Simulation summary

GaIn$_3$Te$_4$ (P3m1, no. 156) by revPBE+D3(BJ) (remark: doubtful: the gap is so narrow that the bands may be inverted) → effective mass of electrons 0.26 m0
rutile O$_2$Sn (P4$_2$/mnm, no. 136), -1.6% biaxial strain in the (001) plane by r2SCAN meta-GGA → effective mass of electrons 0.22 m0; vs experiment: unstrained O2Sn (P42/mnm): electron mass 0.3 m_e (density-of-states)
SiO2 (P6422), +1.5% uniaxial strain along [1-100] by GLLB-SC → effective mass of electrons 0.56 m0; vs experiment: SiO2 (amorphous): electron mass 0.5 m_e (film, tunnelling effective mass, thermally grown thin oxide, Fowler-Nordheim tunnelling)
BaGe$_2$MgO$_8$Sr$_2$ (P-3m1, no. 164), -1.5% biaxial strain in the (0001) plane by PBE+D3(BJ) → effective mass of electrons 0.38 m0
SnMgGe2N4 (Cm), +1.2% biaxial strain in the (001) plane by DFT (PBEsol) (remark: doubtful: the k-points may have missed a band edge, or a crossing of bands) → effective mass of electrons 0.58 m0
MgO$_4$Zn$_3$ (I-42m, no. 121) by PBE+D4 → effective mass of electrons 0.21 m0
GeSi2N4 (Pm), -3% uniaxial strain along [001], other dimensions held by GFN1-xTB (tight binding) (remark: doubtful) → effective mass of electrons 1.34 m0
InO$_4$V (I4$_1$/a, no. 88), on the lattice of YVO4 by PBE+U → effective mass of electrons 1.10 m0
GaInN$_2$ (R3m, no. 160) by mBJ → effective mass of electrons 0.14 m0
Al3As2Sb (I-4m2), -1.5% uniaxial strain along [001] by DFT (PBE) → effective mass of electrons 0.12 m0
MgO$_7$Si$_2$Sn (C2, no. 5), +2.25% shear strain between [001] and [010] by DFT (PBE) → effective mass of electrons 0.45 m0
Ga$_8$Se$_7$Te (P3m1, no. 156), -0.8% biaxial strain in the (0001) plane by PBEsol+D3 → effective mass of electrons 0.10 m0